Computed values

PET-OMat-S (machine-learned potential) predicts that Cd4ZnS4Se [R3m] (+2.4% isotropic strain within the (0001) plane) has an average volume per atom of 26.4 Å^3/atom.
r2SCAN predicts that AgZrSe2 [P-3m1] has an average volume per atom of 21.7 Å^3/atom.